Mo_Cu at the (112)[11̄0] symmetric tilt grain boundary in θ-CuAl₂, one impurity atom per 0.83 nm² | DFT (PBEsol) (remark: not checked against measurements) | segregation energy from a substitutional site in bulk CuAl2 (negative if bound) (most stable site) -0.96 eV